Computed values

compound  space group  method  remark  net spin moment [Bohr magnetons per atom]
SiP (silicon monophosphide)  R3m  r2SCAN  -  0.00
Sr3Al2P4  C2/c  r2SCAN  -  0.00
AgIn2AsTe2  I-4m2  r²SCAN+rVV10  -  0.00
SrCaPb  Pnma  r2SCAN  -  0.00
Fe11Si5  Pm-3m  OFR2  -  0.77
SrAlIO6  P-31c  r2SCAN  -  0.00
double perovskite Ca2NiWO6  -  r2SCAN  -  0.00
BaSrCeHfO6  P-1  r2SCAN  -  0.00
InGeAs  Imm2  r²SCAN+rVV10  -  0.00
Sr2NiNbO6  Fm-3m  r2SCAN  the magnetic order is undecided  0.00
LuZnFeO4  R3m  HSE06  -  0.00
hexagonal FeInO3  -  r²SCAN+U  -  0.00
NaYO2 (sodium yttrium oxide)  R-3m  r2SCAN  -  0.00
CaTaN2  R-3m  r2SCAN  -  0.00
Mn4Al3  C2/m  r2SCAN  -  0.00
HfVGe  I4/mmm  PBEsol  -  0.00
MnNi9Ga2  P4/mmm  r2SCAN  -  0.61
Ti6TlSb  Pm-3  r2SCAN  -  0.00
TeCl  C2/m  r²SCAN+rVV10  -  0.00
TiFeSi  P-62m  r2SCAN  -  0.00
Sm2MnTiO6  P21/c  r2SCAN  4f moments left out  0.00
Mg2Si5N8  Cc  r²SCAN+rVV10  -  0.00
cubic germanium(II) telluride  -  r2SCAN  -  0.00
SrGa4O7  C2/c  r2SCAN  -  0.00